amorphous InGaZnO4 of low density (5.24 g/cm³), O atom (neighbours Zn at 1.84 Å (which has 3 O), Ga at 1.85 Å (4 O), Zn at 1.89 Å (3 O); 2.8 Å from the defect) at an O vacancy (charge +2; the missing O was bonded to 1 In and 3 Zn; nearest metals In at 2.2 Å, Zn at 2.3 Å, Zn at 2.4 Å, Zn at 2.5 Å and Ga at 3.6 Å); DFT-r2SCAN (remark: such values missed their lab check; a learned potential made the glass; includes a lasting rearrangement of the glass); nuclear quadrupole coupling constant C_Q of ¹⁷O 5.16 MHz; EFG tensor asymmetry 0.47